DFT results

revPBE gives the (0001) surface of TiW4 (R-3m) (4.6 Å film) an electron work function of 3.17 eV.

PBEsol predicts that the (11-20) surface of nickeline (NiAs) (P63/mmc) (7.2 Å film) has an electron work function of 4.99 eV.

PBE predicts that the (110) surface plane of tetragonal chromium disulfide (CrS2) (I-42d) (9.0 Å slab) has an electron work function of 5.51 eV.

r²SCAN predicts that the (101) surface of CuAl2-type CrSb2 (I4/mcm) (4.3 Å film) has an electron work function of 4.16 eV.

vdW-DF-C09 gives the (010) surface of Si5C3 (Cm) (8.0 Å film) (remark: doubtful: the cells may differ in a second way, such as a distortion that only some of them made, so their differences needn't come from the stated change) an electron work function of 4.54 eV.

r²SCAN predicts that the (11-20) surface of ThHg2 (P63/mmc) (7.2 Å film) has an electron work function of 4.08 eV.

r²SCAN gives the (001) monoclinic CoNiAl2 surface (P21) (9.1 Å slab) an electron work function of 4.46 eV.

PBE predicts that the (10-10) rhombohedral ScVC2 surface (R-3m) (4.4 Å slab) has an electron work function of 3.84 eV.

r²SCAN predicts that a (010) film of titanium monosilicide (TiSi) (≈7 Å thick, Si → C substitution at the outermost Si sites) has an electron work function of 2.87 eV.

PBE predicts that the (001) monoclinic PtPdTe4 surface (P21/c) (9.9 Å slab) has an electron work function of 4.56 eV.

PBE gives the (110) B2 TiRu surface (10.9 Å slab) an electron work function of 4.47 eV.

rVV10 predicts that a sheet of Sn2Ge2H (with Cl for the outermost H) has an electron work function of 6.23 eV.

LDA gives the (100) orthorhombic Hf2Al3 surface (Fdd2) (7.1 Å slab) an electron work function of 3.85 eV.

PBE predicts that the (101) tetragonal CaCo2As2 surface (I4/mmm) (11.2 Å slab) has an electron work function of 4.54 eV.

PBE+D3(BJ) gives a (001) film of LiAg2 (film thickness ca. 14 Å, {0001} surface in the underlying hexagonal setting, Cd substitution at the outermost Ag positions) an electron work function of 4.02 eV.

RPBE+SOC gives a sheet of trigonal germanium diselenide (GeSe2) (P-3m1) (layer count 1) an electron work function of 5.42 eV.